Computed values

| compound | symmetry | case | theory | surface formation energy [J m-2] | expt. |
|---|---|---|---|---|---|
| alpha-Ti | P63/mmc | (11-20) surface, 5.9 Å film | PET-OMat-S (machine-learned potential) | 1.83 | Ti (P63/mmc): mean surface energy = 1.7 J/m² |